r²SCAN predicts that a Ga atom (bonded to 4 O; 3.53 Å from the defect) at an O vacancy holding one H (charge -1; as H on metal; the missing O was bonded to 3 Ga; nearest metals Ga at 1.5 Å, Ga at 2.0 Å, Zn at 2.7 Å, Ga at 2.8 Å and Zn at 3.4 Å) in amorphous Ga-Zn oxide (Ga:Zn = 2:1) (remark: such values missed their lab check; a learned potential made the glass; metals trap two of the electrons) has a ⁷¹Ga quadrupolar coupling constant C_Q of 22.2 MHz and an electric field gradient asymmetry parameter of 0.58.
HSE06 on r2SCAN geometries predicts that a Ga atom (neighbours O at 1.87, 1.90, 1.98, 2.00 and 2.09 Å; nearest metal In at 3.08 Å; 2.7 Å from the defect) at interstitial H (charge +1; as a hydroxyl; nearest metals Ga at 2.3 Å, In at 2.4 Å, In at 2.6 Å, Ga at 2.7 Å and In at 2.9 Å) in amorphous In-Ga oxide (In:Ga = 1:2) (remark: such values missed their lab check; a learned potential made the glass) has a ⁷¹Ga quadrupolar coupling constant C_Q of 12.7 MHz and an electric field gradient asymmetry parameter of 0.49.
r²SCAN gives a Ga atom (bonded to 4 O; 3.28 Å from the defect) at an O vacancy with one H 2.9 Å away (charge -1; as H on metal; the missing O was bonded to 1 Ga and 2 Zn; the metals nearest to the vacant site are Ga at 1.5 Å, Zn at 1.7 Å, Zn at 1.8 Å, Zn at 2.7 Å and Ga at 3.3 Å) in amorphous In-Ga-Zn oxide (In:Ga:Zn = 1:3:6) (remark: such values missed their lab check; a learned potential made the glass; metals trap two of the electrons, and in HSE06 such forms are almost never as stable as charge +1) a ⁷¹Ga quadrupolar coupling constant C_Q of 26.2 MHz and an electric field gradient asymmetry parameter of 0.30.
HSE06 on r2SCAN geometries predicts that a Ga atom (bonded to 5 O; 3.28 Å from the defect) at an O vacancy holding one H (charge -1; as H on metal; the missing O was bonded to 1 In and 3 Ga; nearest metals Ga at 1.8 Å, Ga at 2.0 Å, In at 2.5 Å, Ga at 2.5 Å and Ga at 3.1 Å) in In-Ga-Zn oxide (amorphous, 1:4:1 metal atomic ratio) (remark: such values missed their lab check; a learned potential made the glass; metals trap two of the electrons, and in HSE06 such forms are almost never as stable as charge +1) has a ⁷¹Ga quadrupolar coupling constant C_Q of 12.9 MHz.
r²SCAN gives a Ga atom (bonded to 4 O; 3.64 Å from the defect) at interstitial H (charge -1; as H on metal; nearest metals Zn at 1.6 Å, Ga at 1.9 Å, Ga at 2.7 Å, Zn at 2.7 Å and Zn at 3.6 Å) in In-Ga-Zn oxide (amorphous, 1:3:2 metal atomic ratio) (remark: such values missed their lab check; a learned potential made the glass; usually not the lowest form at this charge) a ⁷¹Ga quadrupolar coupling constant C_Q of 8.6 MHz and an electric field gradient asymmetry parameter of 0.51.
HSE06 on r2SCAN geometries gives a Ga atom (bonded to 4 O; 3.88 Å from the defect) at an O vacancy (charge +2; the missing O was bonded to 2 Ga and 1 Zn; nearest metals Ga at 2.0 Å, Ga at 2.1 Å, Zn at 2.5 Å, Ga at 3.6 Å and Zn at 3.7 Å) in amorphous gallium-zinc oxide (5:1 Ga:Zn) (remark: such values missed their lab check; a learned potential made the glass) a ⁷¹Ga quadrupolar coupling constant C_Q of -21.6 MHz.
r²SCAN predicts that a Ga atom (bonded to 4 O at 1.84 to 1.86 Å) in In-Ga-Zn oxide (amorphous, 3:2:1 metal atomic ratio) (defect-free, melt-quenched sample 4) (remark: such values missed their lab check; a learned potential made the glass) has a ⁷¹Ga quadrupolar coupling constant C_Q of -10.7 MHz and an electric field gradient asymmetry parameter of 0.54.
HSE06 on r2SCAN geometries gives a Ga atom (bonded to 4 O; 3.40 Å from the defect) at interstitial H (charge -1; as H on metal; nearest metals Ga at 1.6 Å, Zn at 2.1 Å, Ga at 2.9 Å, Zn at 3.0 Å and Zn at 3.3 Å) in amorphous gallium-zinc oxide (1:1 Ga:Zn) (remark: such values missed their lab check; a learned potential made the glass; usually not the lowest form at this charge) a ⁷¹Ga quadrupolar coupling constant C_Q of 8.4 MHz.
LAK on r2SCAN geometries predicts that a Ga atom (bonded to 4 O; 3.61 Å from the defect) at an O vacancy (charge +2; the missing O was bonded to 4 Zn; nearest metals Zn at 1.6 Å, Zn at 1.9 Å, Zn at 2.2 Å, Zn at 2.5 Å and Zn at 3.1 Å) in amorphous gallium-zinc oxide (1:5 Ga:Zn) (remark: such values missed their lab check; a learned potential made the glass; includes a lasting rearrangement of the glass) has a ⁷¹Ga quadrupolar coupling constant C_Q of 13.3 MHz.
HSE06 on r2SCAN geometries gives a Ga atom (bonded to 4 O at 1.84 to 1.87 Å) (the lower in coupling of 2 such) in In-Ga-Zn oxide (amorphous, 2:3:1 metal atomic ratio) (defect-free, melt-quenched sample 5) (remark: such values missed their lab check; a learned potential made the glass) a ⁷¹Ga quadrupolar coupling constant C_Q of -12.8 MHz.
LAK on r2SCAN geometries predicts that a Ga atom (bonded to 5 O; 3.06 Å from the defect) at interstitial H (charge -1; as a hydroxyl; nearest metals Ga at 2.2 Å, In at 2.6 Å, Ga at 2.8 Å, Ga at 2.8 Å and Ga at 3.1 Å) in amorphous indium-gallium oxide (1:5 In:Ga) (remark: such values missed their lab check; a learned potential made the glass; metals trap two of the electrons, and in HSE06 such forms are almost never as stable as charge +1; includes a lasting rearrangement of the glass) has a ⁷¹Ga quadrupolar coupling constant C_Q of -14.2 MHz.
LAK on r2SCAN geometries predicts that a Ga atom (bonded to 4 O; 3.40 Å from the defect) at an O vacancy holding one H (charge -1; as H on metal; the missing O was bonded to 3 Ga; nearest metals Ga at 2.0 Å, Ga at 2.0 Å, Ga at 2.6 Å, Ga at 2.7 Å and Ga at 3.0 Å) in amorphous Ga2O3 (remark: such values missed their lab check; a learned potential made the glass; metals trap two of the electrons) has a ⁷¹Ga quadrupolar coupling constant C_Q of 11.9 MHz.